Simulation summary

We ran rev-vdW-DF2 on the reaction TaCp(CO)3* → Ta(CO)3* + (Cp)* on Si-terminated TaSi2(10-12) (remark: this method puts whole depositions too far uphill; the surface itself rearranges) and found that its reaction energy (each species adsorbed separately) is 0.54 eV.
We ran B3LYP-D4/C-PCM on the second transition state in the aqueous cleavage of the Si-N bond of Si(NH2)2F-N(SiH3)2 (a cluster model of silicon nitride) by acid hydrolysis with H3O⁺ (3 further explicit waters, etchant at 1 mol/L, associative path; at this point: H transfer) and found that its Si-N distance (bond to the leaving group) is 1.739 Å and its magnitude of the imaginary frequency is 461 cm-1.
When an O atom (bonded to 4 In; 2.87 Å from the defect) at an O vacancy (charge +2; the missing O was bonded to 3 In and 1 Zn; nearest metals Zn at 2.1 Å, In at 2.4 Å, In at 2.7 Å, In at 2.8 Å and Ga at 3.2 Å) in a-InGaZnO (In:Ga:Zn = 4:1:1) is calculated with r2SCAN (remark: not checked against measurements; a learned potential made the glass; includes a lasting rearrangement of the glass; without the cell's charged background, about 0.2 eV higher per unit of positive charge; with the core hole its sign may differ), the initial-state O 1s binding-energy shift (relative to its element's mean in the defect-free film) is -0.04 eV and the initial-state O 1s binding-energy shift (relative to the same atom without the defect) is 0.19 eV.
When a free-standing (100) film of 6 cation layers cut from monoclinic (P21/c) ZrO2 (with 2 NH3 taken up on each face per 28 Å² cell) is calculated with one-shot HSE06 on r²SCAN+rVV10 orbitals and geometries (remark: not checked against measurements; sensitive to the arrangement of H), the change in ionisation energy from the bare film (from the bulk band edge, mean of both faces) is -3.28 eV.